First-principles data

compound	case	method	remark	result
amorphous Al2O3 with a surface OH density of 7.2 nm⁻²	surface Al atom (bonded to 4 O; 2.9 Å below the adsorbate-free surface's top heavy atom) beside reacted CF2 (turned into CH2F2O (with H2O from the slab, with no bond to the surface)), surface concentration Γ = 0.90 nm⁻²	r²SCAN ΔSCF on r²SCAN+rVV10 geometries	its lab check passed, but had no case like this; one small patch, and a learned potential made the glass; the surface is metastable, as it has a lower form; its calibration, in a metal, may not carry over; other products may be lower	binding energy Eb of the aluminum 2p3/2 level with respect to the vacuum level of the surface without adsorbates (calibrated to one measured line) 79.53 eV
amorphous SiO2 with a surface OH density of 4.1 nm⁻²	Al atom (bonded to O and 2 C, and to O of the surface) of intact adsorbed AlMe2(OiPr), surface concentration Γ = 0.69 nm⁻²	HSE06 ΔSCF on r²SCAN+rVV10 geometries	its lab check passed, but had no case like this; one small patch, and a learned potential made the glass; the surface is metastable, as it has a lower form; its calibration, in a metal, may not carry over; at best metastable, as a reacted form is lower	binding energy Eb of the aluminum 2p3/2 level with respect to the vacuum level of the surface without adsorbates (calibrated to one measured line) 79.14 eV
clean (110) surface of NiAl	surface Al atom (bonded to 6 Ni and 2 Al, and to O of the adsorbate; 0.2 Å above the adsorbate-free surface's top heavy atom) beside intact adsorbed hexafluoroacetylacetone (enol), surface concentration Γ = 1.08 nm⁻²	PBEsol ΔSCF on r²SCAN+rVV10 geometries	its lab check passed, but had no case like this; its calibration, in a metal, may not carry over	Al 2p3/2 core-level binding energy relative to EF (calibrated against one experimental peak) 72.88 eV
clean (110) surface of RuAl	surface Al atom (bonded to 6 Ru and 4 Al, and to Hf of the adsorbate; 0.1 Å above the adsorbate-free surface's top heavy atom) beside intact adsorbed HfCp(NMe2)3, surface concentration Γ = 1.00 nm⁻²	RPBE ΔSCF on r²SCAN+rVV10 geometries	its lab check passed, but had no case like this; partly dissociated, with a bond stretched by over 18%; its calibration, in a metal, may not carry over; at best metastable, as a reacted form is lower	Al 2p3/2 core-level binding energy relative to EF (calibrated against one experimental peak) 72.16 eV
AlN(0001), with OH on three in four of the top Al atoms and H2O on the rest	-	HSE06 ΔSCF on r²SCAN+rVV10 geometries	its lab check passed, but had no case like this; the slab has an unscreened polarization field; the surface is metastable, as it has a lower form; its calibration, in a metal, may not carry over	Al 2p3/2 core-level binding energy of an interior atom about 5 Å below the surface (relative to vacuum, calibrated against one experimental peak) 78.49 eV